Computed values

According to DFT-PBEsol, intermetallic TiCu<sub>2</sub>Ga [#194] has an elastic constant C33 of 264.7 GPa, an elastic constant C44 of 64.68 GPa, a Poisson's ratio (Hill average) of 0.297, a longitudinal speed of sound in a polycrystal of 5.663 km/s, a transverse speed of sound in a polycrystal of 3.044 km/s and an elastic Debye temperature of 424.1 K.

At the DFT-PBEsol level, Nb3VP4 [P3m1] shows an elastic constant C33 of 278.8 GPa, an elastic constant C44 of 163.1 GPa, a Poisson's ratio (Hill average) of 0.280, a longitudinal speed of sound in a polycrystal of 7.104 km/s, a transverse speed of sound in a polycrystal of 3.925 km/s and an elastic Debye temperature of 525.9 K.

According to DFT (LDA), Li2TeBr6 [R-3] has an elastic constant C33 of 41.92 GPa, an elastic constant C44 of 13.96 GPa, a highest zone-centre vibration of the computed cell of 320.2 cm⁻¹ and a Poisson's ratio (Hill average) of 0.274.

According to DFT-PBEsol, intermetallic MgZrCd [#129] has an elastic constant C33 of 86.87 GPa, an elastic constant C44 of 53.59 GPa, a Drude plasma energy (mean over directions) of 4.464 eV, a Drude plasma energy (in the basal plane) of 4.989 eV, a Drude plasma energy (along c) of 3.163 eV and a resistivity times mean free path, ρλ (mean over directions) of 14.46 10⁻¹⁶ Ω m².

According to DFT-PBEsol, lutetium copper germanide (LuCuGe) [#186] has an elastic constant C33 of 148.1 GPa, an elastic constant C44 of 85.02 GPa, a Poisson's ratio (Hill average) of 0.229, a longitudinal speed of sound in a polycrystal of 4.491 km/s, a transverse speed of sound in a polycrystal of 2.662 km/s and an elastic Debye temperature of 340.0 K.

At the DFT-PBEsol level, molybdenum iridium silicide (Mo<sub>2</sub>IrSi<sub>3</sub>) [#123] shows an elastic constant C33 of 359.6 GPa, an elastic constant C44 of 68.81 GPa, a Drude plasma energy (mean over directions) of 6.386 eV, a Drude plasma energy (in the basal plane) of 6.771 eV, a Drude plasma energy (along c) of 5.539 eV and a resistivity times mean free path, ρλ (mean over directions) of 7.580 10⁻¹⁶ Ω m².

According to DFT-PBEsol, sodium aluminum tin oxide (NaAlSn<sub>2</sub>O<sub>6</sub>) [#146] has an elastic constant C33 of 253.5 GPa, an elastic constant C44 of 84.68 GPa, a highest zone-centre vibration of the computed cell of 711.9 cm⁻¹, a Poisson's ratio (Hill average) of 0.269, a longitudinal speed of sound in a polycrystal of 6.842 km/s and a transverse speed of sound in a polycrystal of 3.849 km/s.

At the DFT-HSE06 level, TaRu5Al4 [P4/mmm] shows an elastic constant C33 of 416.4 GPa, an elastic constant C44 of 117.4 GPa, a Poisson's ratio (Hill average) of 0.266, a longitudinal speed of sound in a polycrystal of 6.505 km/s, a transverse speed of sound in a polycrystal of 3.675 km/s and an elastic Debye temperature of 508.4 K.

At the HISS level, Al<sub>5</sub>P<sub>4</sub>Sb [#82] shows an elastic constant C33 of 133.8 GPa, an elastic constant C44 of 64.31 GPa, a highest zone-centre vibration of the computed cell of 443.5 cm⁻¹, a Poisson's ratio (Hill average) of 0.258, a Vickers hardness (empirical estimate) of 7.589 GPa and a longitudinal speed of sound in a polycrystal of 7.290 km/s.

At the DFT-PBEsol level, SnZrCl6 [R-3] shows an elastic constant C33 of 30.55 GPa, an elastic constant C44 of 15.77 GPa, a Poisson's ratio (Hill average) of 0.230, a longitudinal speed of sound in a polycrystal of 2.984 km/s, a transverse speed of sound in a polycrystal of 1.767 km/s and an elastic Debye temperature of 193.5 K.

According to DFT-PBEsol, lanthanum rhodium zinc boride (LaRh<sub>2</sub>Zn<sub>2</sub>B) [#123] has an elastic constant C33 of 220.7 GPa, an elastic constant C44 of 64.21 GPa, a Drude plasma energy (mean over directions) of 3.166 eV, a Drude plasma energy (in the basal plane) of 2.931 eV, a Drude plasma energy (along c) of 3.590 eV and a resistivity times mean free path, ρλ (mean over directions) of 25.17 10⁻¹⁶ Ω m².

According to DFT-PBEsol, barium calcium copper phosphide (BaCaCu<sub>2</sub>P<sub>2</sub>) [#164] has an elastic constant C33 of 97.17 GPa, an elastic constant C44 of 44.84 GPa, a Poisson's ratio (Hill average) of 0.239, a longitudinal speed of sound in a polycrystal of 5.188 km/s, a transverse speed of sound in a polycrystal of 3.040 km/s and an elastic Debye temperature of 369.4 K.